Simulation summary

tetragonal (P42/nmc) ZrO2 with Sr on 3.12% of the cation sites and compensating vacancies on 1.56% of the O sites, clamped to the polar phase's (111) plane at -3% biaxial strain, in its own lowest orientation, one quasi-random Zr31SrO63 cell; DFT-r2SCAN (remark: the same calculation in r2SCAN+rVV10 missed its lab check; the tetragonal cell is distorted, and is tetragonal only on average; linear only in small fields); mean static dielectric constant at fixed strain 37.7; static relative permittivity perpendicular to the film plane, strain held fixed, 4-fold axis inclined about 55° to the normal 49.9; lowest principal clamped static permittivity ε^S 18.4; second-largest principal static permittivity at constant strain 31.9; highest principal static k value at fixed strain 62.9
cobalt cluster (n = 5) on a monolayer MoSe2 support, lowest-energy structure found, unreacted with the surface; r²SCAN+rVV10 (remark: this method missed its lab check; rests on an intact structure that is metastable against reacting with the surface; the reference is hcp Co, though this method puts fcc lower); formation energy per atom with respect to bulk metal 2.18 eV